Simulation summary

According to optB88-vdW, a neutral vacancy on the P sublattice (VP) (4-fold site) in InCa3Na3P4 in P6_3mc (44-atom supercell, elemental reference states) (remark: doubtful: it includes the strain energy of another functional's geometry) has a formation energy of 3.10 eV.
According to HSE12s, the LaLi3As2 (10-10) surface in P-3m1 (14.9 Å slab) has an electron affinity of 3.46 eV.